Simulation summary

We ran r2SCAN with half a core hole on an O atom (neighbours Ga at 1.83 Å (which has 4 O), Ga at 1.87 Å (3 O), Zn at 1.90 Å (4 O); 3.48 Å from the defect) at an O vacancy (charge 0; the missing O was bonded to 3 In and 1 Ga; nearest metals In at 1.5 Å, Ga at 1.8 Å, In at 2.6 Å, In at 2.7 Å and Ga at 3.2 Å) in low-density amorphous InGaZnO₄ (5.53 g/cm³) (broadened by 1 eV, energy scale aligned to the experimental peak of ZnO) (remark: not checked against measurements; a learned potential made the glass; includes a lasting rearrangement of the glass) and found that its peak cross-section of the O K-edge absorption (the only peak) is 1.22 Mb.